At the PBEsol level, niobium incorporated on the tin sublattice (Nb_Sn) in rock-salt SnSe (1 out of 16) (remark: doubtful: the moment doesn't fit the electron count, so bands are partly filled on this k-mesh) shows a theoretical E_LUMO − E_HOMO of 0.000 eV.

According to r2SCAN, a 2D slab of GeSSe (remark: doubtful) has an electron affinity χ of 3.96 eV.

At the r2SCAN level, gallium incorporated on the silicon sublattice (Ga_Si) in tetragonal BeAg₂SiS₄ (I4̄, no. 82) (1 out of 5) shows a length of lattice vector a of 5.624 Å, a lattice parameter c of 9.729 Å, an average distance from the impurity site to the 4 nearest atoms of 2.272 Å and a change in average atomic volume of 0.652 %.

According to r2SCAN, Ge substituting for N (site 2 of 3) in Ba2VN3 (Cmce) (1 in 12) has an energy of substitution of 3.20 eV.

At the PBEsol level, Ti substituting for Nb in Ta5NbRh2 (P-4m2) (1 in 4) shows an energy of substitution of -0.36 eV.

At the PBEsol level, the (100) surface of tetragonal LaBiO₂Te (I4mm, no. 107) (slab thickness = 6.1 Å) shows an electron affinity χ of 4.28 eV.

At the r2SCAN+SOC level, mercury incorporated on the gallium sublattice (Hg_Ga) (site 1 of 3) in orthorhombic Zr₃Ga₅ (Cmcm, no. 63) (1 out of 20) shows a DOS within ~0.4 eV of EF of 0.368 states/eV per atom.

According to HSE06, Mg substituting for V in alpha-V2O5 (Pmmn) (1 in 8) (remark: doubtful: the cell's symmetry or starting geometry may have kept it from a lower structure) has a theoretical widest band gap in the vicinity of the Fermi level of 1.141 eV, a theoretical E_LUMO − E_HOMO of 0.899 eV, a net μ_spin per cell of 3 μ_B and a largest local spin magnetic moment μ_spin of 1.898 μ_B. When undoped V2O5 (Pmmn) is measured, the band gap is 2.23 eV.

At the PBEsol level, LuCd8S9 (Cm) (middle pair) (remark: doubtful) shows a pair binding energy (negative = bound) of 0.321 eV.

According to PBEsol, tetragonal YCuP (I4₁md, no. 109) has a DOS within ~0.2 eV of EF of 0.439 states/eV per atom, a G_Hill of 78.84 GPa, a VRH-averaged elastic modulus E of 194.7 GPa, an elastic tensor component C11 of 210.6 GPa, an elastic tensor component C12 of 69.76 GPa and an elastic tensor component C13 of 72.50 GPa.

According to HSE06, the (110) surface of tetragonal Mg₃HfAu₄ (P4/mmm, no. 123) (slab thickness = 9.1 Å) (remark: doubtful: it includes the strain energy of another functional's geometry) has a surface energy γ of 1.09 J/m^2.

According to PBEsol, the (100) surface of tetragonal VPd₅Au₂ (I4/mmm, no. 139) (slab thickness = 9.8 Å) has a workfunction of 5.04 eV.

At the PBEsol level, the (101) surface of tetragonal Mg₂Pt₄Pd₂B (I4/mmm, no. 139) (slab thickness = 13.9 Å) shows a surface energy γ of 1.84 J/m^2.

According to HSE06, a neutral lead-on-sulfur antisite (Pb_S) in monoclinic MgPbSSe (P2/m, no. 10) (supercell size: 32 atoms) (remark: doubtful: the moment doesn't fit the electron count, so bands are partly filled on this k-mesh) has a theoretical widest band gap in the vicinity of the Fermi level of 0.430 eV, a theoretical E_LUMO − E_HOMO of 0.000 eV, a net μ_spin per cell of 1.75 μ_B and a largest local spin magnetic moment μ_spin of 0.410 μ_B.

According to HSE06, bismuth incorporated on the tellurium sublattice (Bi_Te) in tetragonal ordered BeSe₀.₅Te₀.₅ (I4̄2d, no. 122) (1 out of 16) has a theoretical widest band gap in the vicinity of the Fermi level of 1.771 eV, a theoretical E_LUMO − E_HOMO of 0.678 eV, a net μ_spin per cell of 1 μ_B and a largest local spin magnetic moment μ_spin of 0.290 μ_B.

According to r2SCAN, oxygen incorporated on the fluorine sublattice (O_F) (next to 1 Sc) in orthorhombic ScAg₂CoF₇ (Imma, no. 74) (1 out of 28) (remark: not the ground state) has a net μ_spin per cell of 13 μ_B and a largest local spin magnetic moment μ_spin of 2.839 μ_B.

According to HISS, the (101̄0) surface of hexagonal Fe₃Al₂Si (P6₃/mmc, no. 194) (slab thickness = 8.3 Å) (remark: doubtful: it includes the strain energy of another functional's geometry) has a surface energy γ of 1.56 J/m^2.

According to BEEF-vdW, the (001) surface of monoclinic Ca₂WO₅ (C2, no. 5) (slab thickness = 5.4 Å) has an electron affinity χ of 2.11 eV.

At the r2SCAN+rVV10 level, the (110) surface of monoclinic La₂Fe₂P₂N (C2/m, no. 12) (slab thickness = 10.4 Å) (remark: doubtful: it includes the strain energy of another functional's geometry) shows a surface energy γ of 1.63 J/m^2.

At the HISS level, the (110) surface of orthorhombic Ba₂CdAsBi (Cmc2₁, no. 36) (slab thickness = 13.7 Å) shows a theoretical direct band gap of 0.968 eV.

According to LDA, NbWSe3Te (P3m1) has a DOS within ~0.4 eV of EF of 0.472 states/eV per atom.

According to SCAN, orthorhombic Ca₆Cu₂PdAu₃ (Cmmm, no. 65) has a DOS within ~0.4 eV of EF of 0.553 states/eV per atom.

According to LDA, a (100) slab of Zn₂Ge₃O₈ (~10 Å thick, indexed on the ordered crystal's axes, outermost Zn replaced by Mg) has a theoretical direct band gap of 2.555 eV.

According to HSE06, a neutral Sr vacancy in SrHfP2 (R3m) (28-atom cell, from the pure elements) (remark: doubtful: it includes the strain energy of another functional's geometry) has an E_f of 3.95 eV.